Computed values

- Ba2CuCoN2 in Cmcm: r2SCAN meta-GGA calculated bandgap 0.00 eV